Simulation summary

RPBE run on pseudomorphic Ni on bare cubic TaN(100) (remark: the same calculation in r2SCAN+rVV10 missed its lab check on wetting; includes a change of the substrate itself; a soft, vacancy-free slab, unlike the real crystal; the slab's layers can slide, which moves energies by 0.2 eV) finished: per-atom energy of added monolayer 3 with the unstrained bulk metal as zero = 0.02 eV